Calculated properties

Compound	Symmetry	Method	Remark	Result
Bi2O2Sr2Te3	C2/m	HSE	doubtful	conduction-band effective mass 0.32 m_e
Cr4Mo2V3	P-3m1	GGA-PBEsol	-	min. optical phonon freq. at Γ (imag. as negative) 159.3 cm⁻¹